With r2SCAN, we obtain for In2Mg3 (R-3m, No. 166) an E_form of -0.1 eV/atom.
Calculations on Ba3N6Np2 (I4/mmm, No. 139) with r2SCAN yield a Ba 5p orbital occupancy per atom of 5.9, a DOS-weighted average of E − E_F over occupied Ba 5p states of -12.10 eV, a Np 6d orbital occupancy per atom of 2.2, a DOS-weighted average of E − E_F over occupied Np 6d states of -3.02 eV, a Np 5f orbital occupancy per atom of 3.9 and a DOS-weighted average of E − E_F over occupied Np 5f states of -1.24 eV.
With r2SCAN, we obtain for Ce2Cl2O11Te4 (P-1, No. 2) a calculated dE_g/d ln V of -1.01 eV and a calculated a_V (lowest direct gap) of -1.07 eV.
With r²SCAN+U, we obtain for AgCl6MgPu (P-31c, No. 163) an average Bader volume per Ag atom of 20.6 Å3, an average Bader volume per Mg atom of 5.5 Å3, an average Bader volume per Pu atom of 20.6 Å3 and an average Bader volume per Cl atom of 30.8 Å3.